First-principles data

* ZnO (zinc oxide), Ir_{Zn}, charge +1, spin 1, about Cs symmetry, nucleus: Zn with 4 O at 1.96 to 1.99 Å, 3.19 Å from the atom with the most spin, mean of 2 alike: HSE (remark: the isotropic part lacks core polarization) ⁶⁷Zn HFC tensor eigenvalue of least magnitude -1.98 MHz, zinc-67 hyperfine interaction along the principal axis of intermediate coupling strength -2.12 MHz, largest-magnitude principal value of the ⁶⁷Zn hyperfine tensor -3.13 MHz
* [SbF4(OH)]²⁻ dissolved in water, five-coordinate square pyramid, singlet state: B3LYP-D4/C-PCM with 12 explicit outer waters d_avg(Sb–F) 2.211 angstrom, mean antimony–oxygen distance for coordinated OH⁻ 2.008 angstrom, no. of H-bonds donated to outer H₂O 1, no. of H-bonds accepted from outer H₂O 8
* beta-Ga2O3 (C2/m), Ge on Ga's site next to interstitial O, charge 0, spin 1/2, on the Ga site with 4 O at a mean 1.84 Å, about C1 symmetry, nucleus: Ga with 4 O at 1.83 to 1.86 Å, 2.64 Å from the atom with the most spin: DD-PBE0 on HSE06 geometries (remark: this charge is never the stable one; the isotropic part lacks core polarization) isotropic hyperfine parameter a(⁶⁹Ga) -36.7 MHz, Ga-69 dipolar hyperfine constant A_dip (A∥ = A_iso + 2A_dip) -0.69 MHz
* CH2(ads) on CH2CHCH2-precovered Mo(110) with a CH2CHCH2 areal density of 2.7 × 10^14 cm⁻², cell cross-section 1.12 nm^2: RPBE//rev-vdW-DF2 (remark: the same calculation in rev-vdW-DF2 missed its lab check on clean surfaces) formation energy ΔE_f with respect to gaseous CH4 and H2 0.72 eV, adsorption energy difference from the bare surface (positive if weaker) 0.01 eV
* amorphous In-Ga-Zn oxide (In:Ga:Zn = 2:1:3), In atom (neighbours O at 2.06, 2.09, 2.12, 2.19 and 2.44 Å; nearest metal Ga at 3.40 Å; 2.34 Å from the defect) at an O vacancy (charge +2; the missing O was bonded to 2 In and 2 Zn; nearest metals In at 2.3 Å, In at 2.6 Å, Zn at 2.7 Å, Zn at 3.0 Å and Zn at 3.1 Å): HSE06 on r²SCAN geometries (remark: such values missed their lab check, which had only other elements; a learned potential made the glass; the sign means little, as η is near 1) ¹¹⁵In C_Q -152 MHz, quadrupolar asymmetry 0.96
* amorphous Ga-Zn oxide (Ga:Zn = 2:1), O atom (bonded to 2 Ga and 1 Zn; 2.65 Å from the defect) at interstitial H (charge +1; as a hydroxyl; nearest metals Ga at 2.4 Å, Zn at 2.5 Å, Ga at 2.6 Å, Ga at 3.0 Å and Ga at 3.1 Å): HSE06 on r²SCAN geometries (remark: such values missed their lab check; a learned potential made the glass) ¹⁷O quadrupole coupling C_Q (eQV_zz/h) 6.14 MHz
* a-InGaZnO4 obtained at a quenching rate of 3 K ps⁻¹, hydroxyl's O at an O vacancy holding two H (charge +2): HSE06 ΔSCF on r²SCAN geometries (remark: a learned potential made the glass; some sites include a lasting rearrangement of the glass) O 1s ΔBE spread (1σ over 8 sites) 0.47 eV
* SiH3SiHSiH3 adsorbed on the CH3-precovered Si-terminated TaSi2(10-12) surface (7.9 CH3/nm²), cell cross-section 1.53 nm^2: optB88-vdW//rev-vdW-DF2 (remark: the same calculation in rev-vdW-DF2 missed its lab check on clean surfaces; the surface itself rearranges; the layer rearranges into a higher form than its reference, and a lower one may exist; an adsorbed state may be short-lived; the layer has a lower arrangement that the search missed) formation energy ΔE_f with respect to gaseous SiH4 and H2 0.14 eV
* amorphous 1:4:1 indium-gallium-zinc oxide, O atom (bonded to 1 Ga and 2 Zn; 2.90 Å from the defect) at an O vacancy holding one H (charge +1; as H on metal; the missing O was bonded to 1 In and 2 Ga; nearest metals Ga at 1.8 Å, Ga at 1.9 Å, In at 2.4 Å, Ga at 3.2 Å and Ga at 3.5 Å): LAK on r²SCAN geometries (remark: such values missed their lab check; a learned potential made the glass) ¹⁷O quadrupole coupling C_Q (eQV_zz/h) 5.16 MHz
* pristine cobalt (0001) substrate, N atom (in C6H18N3Ti; bonded to 2 C and Ti; one of 2 alike) of the adsorbed product of the step Ti(NMe2)4 → Ti(NMe2)3* + NMe2*, surface concentration Γ = 1.19 nm⁻²: PBEsol ΔSCF on r²SCAN+rVV10 geometries (remark: its lab check passed, but had no case like this; the product may have lower forms; the hole is probably overscreened in this small cell) N 1s BE (vs. E_F, one-point calibration to experiment) 398.00 eV
* WO2Cl2 + SiHCl3 → WO2(SiCl3)Cl + HCl (silylation, gas phase): transition-state theory with Eckart tunneling on ωB97M-V//ωB97X-D3(BJ) (remark: not checked against measurements) high-pressure-limit log₁₀(reaction efficiency per collision) at 100 °C -31.3, high-pressure-limit log₁₀(reaction efficiency per collision) at 200 °C -25.8, high-pressure-limit log₁₀(reaction efficiency per collision) at 300 °C -22.2, high-pressure-limit log₁₀(reaction efficiency per collision) at 400 °C -19.6
* surface-hydroxylated anatase TiO2(001) (4.7 OH_t/nm²), surface Ti atom (bonded to 5 O, and to Cl of the adsorbate; 1.6 Å below the adsorbate-free surface's top heavy atom; one of 2 alike) beside intact adsorbed TiCl4, surface concentration Γ = 0.78 nm⁻²: HSE06 ΔSCF on r²SCAN+rVV10 geometries (remark: its lab check passed, but had no case like this; the real surface's full reconstruction is left out; a bond of the surface opens; less sure for a transition metal in a compound) Ti 2p3/2 BE shift from the substrate signal -0.22 eV